First-principles data

Task: estimate the PBEsol result for the (100) surface of TiVO4 (space group I-4m2) (3.7 Å film).
Answer: surface energy γ 0.5 J/m2

Q: What does SevenNet-0 (machine-learned potential) give for ZrHfGe2O8 (space group I-4, no. 82)?
A: The bulk modulus K is 208 GPa.